Calculated properties

Within r2SCAN+rVV10, an m-Hf0.5Zr0.5O2 (010) slab in vacuum (P21/c, 6 cation layers) (alternating Hf and Zr planes, +1.5% biaxial strain, clean surfaces) (remark: not checked against measurements) is found to have an in-plane stress along the 5.18 Å cell edge in the bulk crystal at the same strain (tensile positive) of 4.06 GPa, a normal stress in the film plane at 90° to the 5.18 Å cell edge for bulk material under identical strain (compression negative) of 2.91 GPa, an absolute in-plane shear stress of the equally strained bulk along the 5.18 Å lattice vector of 0.94 GPa, an in-plane surface stress τ in the direction of the 5.18 Å cell vector (positive in tension) of 2.26 N/m, a surface stress f⊥ (perpendicular to the 5.18 Å cell edge, positive for tension) of 7.47 N/m and a magnitude of the surface shear stress along the 5.18 Å cell edge of 0.30 N/m.